We ran r²SCAN+rVV10 on a free-standing (112) slab of tetragonal (P42/nmc) HfO₂ with 7 cation layers (hkl relative to a 3.6 Å × 3.6 Å × 5.2 Å cell, unpassivated) (remark: not checked against measurements; the k-mesh can miss a band edge) and found that its electron affinity (from the bulk band edge, mean of both faces) is 2.04 eV.